DFT results

PBE0 run on Sn4CdSTe4 [R3m, No. 160] finished: calculated lowest direct bandgap = 0.818 eV
PET-MAD-S 1.6+D3(BJ) (machine-learned potential) run on CsRbLi4As2 [Pmm2] finished: volume per atom = 25.2 Å^3/atom